Computed values

According to hybrid DFT (HSE06), a Fe substitutional on Al (Fe_Al) in amorphous Al2HfO5 (site-averaged) (remark: this method missed its lab check; a learned potential made the glass; often inside a band) has an E_t − E_V, vertical transition 0 → +1 of -0.24 eV and an E_C − E_t, vertical transition 0 → +1 of 5.96 eV.
According to hybrid DFT (HSE06), Ba on Hf's site in amorphous HfSiO4 (mean over sites) (remark: this method missed its lab check; a learned potential made the glass; only 1 of 6 sites gave a value) has an E_t − E_V, vertical transition -1 → 0 of 0.36 eV and an E_C − E_t, vertical transition -1 → 0 of 5.52 eV.